First-principles data

Mg1 O6 Pa1 Pu1 [P3̄1c]; DFT (r2SCAN); sizes of spin moments (with spin-orbit coupling, Pu) 2.54 μB; net spin moment (with spin-orbit coupling) 2.83 μB per formula unit
Tl₂Ba₂CaCu₂O₈ (Tl-2212) [I4/mmm]; DFT (r2SCAN); log moment slope with log volume 0.46; hydrostatic bulk modulus 86.8 GPa; vs measured: bulk modulus 120 GPa (adiabatic)
CoSCl [Pmmn]; r2SCAN+rVV10; nearest neighbours (Co–S) 2.21 Å; nearest neighbours (Co–Cl) 2.27 Å
Ba1 Sn2 Zn2 [I4/mmm]; DFT (r2SCAN); permittivity at 633 nm (ε1) -2.2; permittivity at 633 nm (ε2) 20
Co1 Sb2 Sr1 [P2₁/m]; r2SCAN+rVV10; sizes of spin moments (with spin-orbit coupling, Co) 1.56 μB
Ca1 Mg3 O4 [Cmmm]; DFT (r2SCAN); electrons per atom (filled shells, O 2p) 5.5; band centre from the valence band top (filled shells, O 2p) -1.65 eV
B2 Ge1 Ta3 [P6₃/mmc]; DFT (r2SCAN); electrons per atom (filled shells, Ta 5d) 3.9; band centre from the Fermi level (filled shells, Ta 5d) -3.27 eV; electrons per atom (filled shells, Ge 4s) 1.4; band centre from the Fermi level (filled shells, Ge 4s) -9.09 eV; electrons per atom (filled shells, Ge 4p) 2.8; band centre from the Fermi level (filled shells, Ge 4p) -3.40 eV
Gd1 P1 S2 Se2 [P1̄]; r2SCAN+rVV10; hole mass (along a) 0.67 m_e; hole mass (at 12° from [011]) 2.4 m_e; hole mass (at 17° from [01−1]) 7.5 m_e
Fe1 Pd6 Zr1 [P4/mmm]; DFT (r2SCAN); mean interband ε2 from 800 to 2500 nm 30
BaPd3Si [Imma]; DFT (r2SCAN); interband ε2 (3 eV) 9.7; interband ε2 (5 eV) 4.7
In2 S4 Sn1 [Cmcm]; DFT (r2SCAN); field gradient Vzz (In) -6.88 ×10²¹ V/m²; field gradient's asymmetry (In) 0.53; quadrupole coupling size (In) 128 MHz; highest NQR line (In) 20.9 MHz; field gradient Vzz (Sn) 14.3 ×10²¹ V/m²; field gradient's asymmetry (Sn) 0.21
Ba2 S6 Ti1 V1 [P3̄m1]; hybrid DFT (HSE06); calculated least direct gap 1.03 eV
Ca4 Sr3 Zn1 [P4/mmm]; DFT (r2SCAN); formation energy -0.03 eV per atom
Ba2 Ga1 S5 Ti1 [Cmc2₁]; r2SCAN+rVV10 shifted to the HSE06 gap; refractive index at 589 nm (along a) 2.55; refractive index at 589 nm (along b) 2.38; refractive index at 589 nm (along c) 2.35
As2 Ca1 Cd1 Na2 [Pmc2₁]; DFT (r2SCAN); nearest neighbours (Cd–As) 2.70 Å; nearest neighbours (Na–As) 2.91 Å; nearest neighbours (Ca–As) 2.96 Å
Pt3 Rh2 Sn1 [Fddd]; DFT (r2SCAN); sizes of spin moments (with spin-orbit coupling, Rh) 0.46 μB; sizes of spin moments (with spin-orbit coupling, Pt) 0.17 μB; net spin moment (with spin-orbit coupling) 1.35 μB per formula unit
P2 Ru3 Si1 Zr3 [P6̄2m]; DFT (r2SCAN); volume 15.4 Å³ per atom
Hf4 Mn1 N5 [I4/m]; DFT (r2SCAN); quadrupole coupling size (Hf) 246 MHz; highest NQR line (Hf) 51.9 MHz
B1 Ba2 Ga2 Ir2 [C2/m]; DFT (r2SCAN); quadrupole coupling size (Ga) 37.7 MHz; highest NQR line (Ga) 21.2 MHz; field gradient Vzz (B) -2.63 ×10²¹ V/m²; field gradient's asymmetry (B) 0.06; quadrupole coupling size (B) 2.58 MHz; highest NQR line (B) 1.29 MHz
SrCoAl4 [Pmma]; DFT (r2SCAN); states at the Fermi level 0.36 per eV per atom
suolunite (Ca2Si2O5(OH)2·H2O) [Fdd2]; DFT (r2SCAN); electron effective mass 0.48 electron masses
TiCoIn [Cmcm]; DFT (r2SCAN); quadrupole coupling size (Co) 73.5 MHz; highest NQR line (Co) 15.6 MHz; field gradient Vzz (In) -11.6 ×10²¹ V/m²; field gradient's asymmetry (In) 0.33; quadrupole coupling size (In) 216 MHz; highest NQR line (In) 35.7 MHz
Ba2 O6 Po1 Sr1 [R3̄]; DFT (r2SCAN); volume 16.9 Å³ per atom
Ni₂N (dinickel nitride) [P4/mmm]; DFT (r2SCAN); wavelength (dip in reflectance) 440 nm; reflectance (dip in reflectance) 41 %
Ag1 S2 Y1 [Imma]; DFT (r2SCAN); nearest neighbours (Ag–S) 2.72 Å; nearest neighbours (Y–S) 2.72 Å
Cu1 Ga3 Y1 [I4̄m2]; DFT (r2SCAN); colour CIELAB (L*) 78; colour CIELAB (a*) 1; colour CIELAB (b*) 0.00; colour CIELAB (C*) 1
Al4 Au3 La2 Si2 [Cmmm]; DFT (r2SCAN); nearest neighbours (Si–Si) 2.45 Å; nearest neighbours (Au–Si) 2.48 Å; nearest neighbours (Au–Al) 2.59 Å; nearest neighbours (La–Si) 3.22 Å
Cs3La2NpS6 [C2/m]; r2SCAN+rVV10; sizes of spin moments (with spin-orbit coupling, Np) 3.50 μB
Ac3 K3 Pa1 S8 [R3̄m]; r2SCAN+rVV10; magnetisation 0.024 T
K3Li2RuF9 [P-3m1]; DFT (r2SCAN); quadrupole coupling size (Ru) 281 MHz; highest NQR line (Ru) 84.4 MHz
NbON [Fdd2]; DFT (r2SCAN); elastic constant (C11) 313 GPa; elastic constant (C12) 150 GPa; elastic constant (C13) 223 GPa; elastic constant (C22) 394 GPa; elastic constant (C23) 160 GPa; elastic constant (C33) 436 GPa
F6 Fe1 O2 [P1̄]; hybrid DFT (HSE06); calculated band gap 2.79 eV